Calculated properties

Task: estimate the PET-OMat-S (machine-learned potential) result for La3Fe2N3P2 (No. 139).
Answer: incompressibility 147 GPa

Q: What does HSE06 give for Fe_Ge (6-fold site) in CaGe2O5 (No. 55) (sublattice concentration 1/8) (remark: doubtful: the result may owe much to the strain of another method's geometry)?
A: The calculated width of the largest electronic gap close to EF is 3.065 eV and the calculated energy gap between occupied and unoccupied states is 3.065 eV.

Task: estimate the HSE06 result for BaAsF (No. 12).
Answer: average DOS within approximately ±0.2 eV of the Fermi level 0.084 states/eV per atom

Task: estimate the r2SCAN result for N substituting for Se in AgIn5S4Se4 (P-42m) (1 in 8).
Answer: substitutional energy 3.15 eV

Q: What does HSE06 give for Ba2CaAg2S4 (No. 12)?
A: The cell parameter a is 15.37 Å, the cell length b is 4.107 Å, the lattice parameter c is 7.522 Å, the mass density is 4.924 g/cc, the average nearest-neighbor distance ⟨dNN⟩ is 2.731 Å and the conventional unit cell angle β is 110.6 °.

Q: What does HSE12 give for a (10-10)-oriented Pb4S2SeTe surface (No. 166) (5.0 Å thick film)?
A: The calculated minimum direct band gap is 1.642 eV.

Q: What does PBEsol give for P_i^0 in InGa4P3As2 (No. 119) (30-atom supercell, referenced to the pure elements)?
A: The E_form is 2.93 eV.

Q: What does PBEsol give for a (001)-oriented YAl surface (No. 63) (11.0 Å thick film)?
A: The work function is 3.50 eV.

Q: What does OFR2 give for W_Ti (14-fold site) in Ti3NbMn4 (No. 47) (sublattice concentration 1/12) (remark: doubtful: it includes the strain energy of another functional's geometry)?
A: The substitutional energy is -0.12 eV.

Task: estimate the r²SCAN+rVV10 result for a (10-11)-oriented Ni6Zn8Ga surface (No. 148) (11.1 Å thick film).
Answer: work function 4.43 eV

Q: What does HISS give for Sc_Sr in SrWO4 (No. 15) (sublattice concentration 1/4) (remark: doubtful: differences from other cells or methods may come from unequal k-meshes, smearings or other settings)?
A: The largest local spin magnetic moment μ_spin is 0.461 μB.

Task: estimate the LDA result for BaSrAl2Nb2O10 (No. 5) (remark: doubtful: it includes the strain energy of another functional's geometry).
Answer: E_f -3.33 eV atom⁻¹

Q: What does HISS give for Al_B in W2B (No. 140) (sublattice concentration 1/8)?
A: The average DOS within approximately ±0.4 eV of the Fermi level is 0.371 states/eV per atom.

Task: estimate the B1WC result for SrPb2O2BrCl (No. 2) (remark: doubtful: it includes the strain energy of another functional's geometry).
Answer: energy relative to the composition-weighted average of SrPb2O2Cl2 and SrPb2O2Br2 in their C2/m forms 1.273 meV atom⁻¹

Task: estimate the PET-OMat-S (machine-learned potential) result for a (10-10)-oriented YNb2B6 surface (No. 191) (9.4 Å thick film).
Answer: specific surface energy 3.51 J/m^2

Task: estimate the HSE06 result for a (10-10)-oriented V3Mo2Cr4 surface (No. 164) (10.8 Å thick film) (remark: doubtful: it includes the strain energy of another functional's geometry).
Answer: specific surface energy 3.58 J/m^2